crystal & space group & theory & remark & area-normalised bulk conductance in the ballistic limit ([011] direction, 300 K) [×10¹⁵ S/m²] \\
\hline
OsAl & Pm-3m & r2SCAN & not checked against measurements & 1.36 \\